Computed values

amorphous In-Ga-Zn-O (In:Ga:Zn = 1:1:4), O atom (bonded to 1 In and 3 Zn at 1.96 to 2.18 Å), defect-free, quenched sample 5; HSE06 on r²SCAN geometries (remark: such values missed their lab check; a learned potential made the glass); C_Q (e²qQ/h) of ¹⁷O: -1.52 MHz
amorphous ternary oxide containing indium and gallium in a mole ratio of 1 to 2, O atom (bonded to 3 In and 1 Ga at 1.88 to 2.43 Å), defect-free, quenched sample 4; r2SCAN (remark: such values missed their lab check; a learned potential made the glass); C_Q (e²qQ/h) of ¹⁷O: -2.98 MHz; EFG tensor asymmetry: 0.68
amorphous In-Ga-Zn-O (In:Ga:Zn = 3:2:1), O atom (bonded to 1 In, 1 Ga and 1 Zn; 3.94 Å from the defect) at an O vacancy holding one H (charge -1; as H on metal; the missing O was bonded to 3 In; nearest metals In at 1.9 Å, In at 2.0 Å, In at 2.4 Å, In at 3.0 Å and Ga at 3.5 Å); LAK on r²SCAN geometries (remark: such values missed their lab check; a learned potential made the glass; metals trap two of the electrons, and in HSE06 such forms are almost never as stable as charge +1); C_Q (e²qQ/h) of ¹⁷O: 4.21 MHz
amorphous In-Ga-Zn oxide (In:Ga:Zn = 1:4:1), O atom (bonded to 1 In, 2 Ga and 1 Zn; 2.57 Å from the defect) at an O vacancy (charge +2; the missing O was bonded to 1 In, 2 Ga and 1 Zn; nearest metals Ga at 1.9 Å, Zn at 2.2 Å, In at 2.3 Å, Ga at 2.4 Å and Ga at 3.5 Å); r2SCAN (remark: such values missed their lab check; a learned potential made the glass; includes a lasting rearrangement of the glass); C_Q (e²qQ/h) of ¹⁷O: -2.93 MHz; EFG tensor asymmetry: 0.77
amorphous ternary oxide containing gallium and zinc in a mole ratio of 1 to 1, O atom (bonded to 2 Ga and 1 Zn at 1.81 to 1.95 Å) (the lower in coupling of 2 such), defect-free, quenched sample 4; r2SCAN (remark: such values missed their lab check; a learned potential made the glass; the sign means little, as η is near 1); C_Q (e²qQ/h) of ¹⁷O: -4.47 MHz; EFG tensor asymmetry: 0.92
low-density amorphous InGaZnO4 (4.75 g/cm³), O atom (bonded to 2 Ga and 1 Zn; 2.79 Å from the defect) at an O vacancy holding two H (charge 0; as two H on metals; the missing O was bonded to 1 In and 3 Zn; nearest metals Zn at 1.8 Å, In at 1.9 Å, Zn at 2.0 Å, Zn at 3.2 Å and Zn at 3.2 Å); HSE06 on r²SCAN geometries (remark: such values missed their lab check; a learned potential made the glass; includes a lasting rearrangement of the glass); C_Q (e²qQ/h) of ¹⁷O: 6.01 MHz
amorphous In-Ga-Zn-O (In:Ga:Zn = 4:1:1), O atom (neighbours In at 2.08 Å (which has 4 O), In at 2.19 Å (5 O), In at 2.22 Å (5 O); 2.12 Å from the defect) at an O vacancy with one H 4.0 Å away (charge -1; as H on metal; the missing O was bonded to 4 In; the metals nearest to the vacant site are In at 1.7 Å, In at 1.9 Å, In at 2.0 Å, Zn at 3.7 Å and Ga at 3.8 Å); r2SCAN (remark: such values missed their lab check; a learned potential made the glass; metals trap two of the electrons, and in HSE06 such forms are almost never as stable as charge +1); C_Q (e²qQ/h) of ¹⁷O: 5.89 MHz; EFG tensor asymmetry: 0.17
amorphous In-Ga-Zn-O (In:Ga:Zn = 2:1:2), O atom (bonded to 1 In and 2 Ga; 3.70 Å from the defect) at interstitial H (charge +1; as a hydroxyl; nearest metals Ga at 2.5 Å, Ga at 2.5 Å, Zn at 2.6 Å, In at 2.7 Å and In at 2.7 Å); LAK on r²SCAN geometries (remark: such values missed their lab check; a learned potential made the glass; includes a lasting rearrangement of the glass); C_Q (e²qQ/h) of ¹⁷O: 5.21 MHz
amorphous In-Ga-Zn oxide (In:Ga:Zn = 3:1:1), O atom (bonded to 1 In, 1 Ga and 1 Zn; 3.49 Å from the defect) at an O vacancy with one H 3.6 Å away (charge -1; as H on metal; the missing O was bonded to 3 In; the metals nearest to the vacant site are Ga at 1.7 Å, In at 1.7 Å, In at 2.3 Å, In at 3.1 Å and In at 3.1 Å); LAK on r²SCAN geometries (remark: such values missed their lab check; a learned potential made the glass; it may ionize in a larger cell; metals trap two of the electrons, and in HSE06 such forms are almost never as stable as charge +1); C_Q (e²qQ/h) of ¹⁷O: 4.75 MHz
amorphous In-Ga-Zn-O (In:Ga:Zn = 2:3:1), O atom (bonded to 1 In and 2 Ga; 3.34 Å from the defect) at interstitial H (charge +1; as a hydroxyl; nearest metals Ga at 2.4 Å, Ga at 2.7 Å, Ga at 2.7 Å, Ga at 3.4 Å and In at 3.5 Å); r2SCAN (remark: such values missed their lab check; a learned potential made the glass); C_Q (e²qQ/h) of ¹⁷O: 5.99 MHz; EFG tensor asymmetry: 0.29
amorphous In-Ga oxide (In:Ga = 1:5), O atom (bonded to 3 Ga; 3.83 Å from the defect) at interstitial H (charge -1; as a hydroxyl; nearest metals Ga at 2.6 Å, In at 2.7 Å, Ga at 2.8 Å, Ga at 3.1 Å and Ga at 3.2 Å); LAK on r²SCAN geometries (remark: such values missed their lab check; a learned potential made the glass; metals trap two of the electrons, and in HSE06 such forms are almost never as stable as charge +1; includes a lasting rearrangement of the glass); C_Q (e²qQ/h) of ¹⁷O: 5.01 MHz
amorphous ternary oxide containing gallium and zinc in a mole ratio of 5 to 1, O atom (bonded to 3 Ga at 1.81 to 1.96 Å), defect-free, quenched sample 4; HSE06 on r²SCAN geometries (remark: such values missed their lab check; a learned potential made the glass); C_Q (e²qQ/h) of ¹⁷O: 5.44 MHz
amorphous ternary oxide containing indium and zinc in a mole ratio of 1 to 3, O atom (bonded to 3 In and 1 Zn; 3.12 Å from the defect) at an O vacancy (charge 0; the missing O was bonded to 2 In and 2 Zn; nearest metals In at 1.5 Å, In at 2.0 Å, Zn at 2.5 Å, Zn at 2.9 Å and Zn at 3.0 Å); HSE06 on r²SCAN geometries (remark: such values missed their lab check; a learned potential made the glass; includes a lasting rearrangement of the glass); C_Q (e²qQ/h) of ¹⁷O: 2.39 MHz
amorphous In-Zn oxide (In:Zn = 2:1), O atom (bonded to 2 In and 2 Zn; 2.71 Å from the defect) at an O vacancy holding two H (charge 0; as two H on metals; the missing O was bonded to 3 In and 1 Zn; nearest metals In at 2.0 Å, In at 2.1 Å, In at 2.4 Å, Zn at 2.7 Å and In at 3.3 Å); r2SCAN (remark: such values missed their lab check; a learned potential made the glass); C_Q (e²qQ/h) of ¹⁷O: -2.10 MHz; EFG tensor asymmetry: 0.55
amorphous ternary oxide containing indium and zinc in a mole ratio of 5 to 1, O atom (bonded to 4 In; 2.78 Å from the defect) at an O vacancy (charge 0; the missing O was bonded to 3 In; nearest metals In at 1.6 Å, In at 1.9 Å, In at 2.1 Å, In at 3.6 Å and In at 3.6 Å); r2SCAN (remark: such values missed their lab check; a learned potential made the glass; the sign means little, as η is near 1); C_Q (e²qQ/h) of ¹⁷O: -2.40 MHz; EFG tensor asymmetry: 0.96
amorphous ternary oxide containing indium and gallium in a mole ratio of 2 to 1, O atom (bonded to 3 In and 1 Ga at 1.94 to 2.32 Å), defect-free, quenched sample 6; HSE06 on r²SCAN geometries (remark: such values missed their lab check; a learned potential made the glass); C_Q (e²qQ/h) of ¹⁷O: -2.74 MHz